With r2SCAN+D4, we obtain for ZrAt2 (P6_3/mmc, No. 194) a net magnetization of 0.00 Bohr magnetons per atom.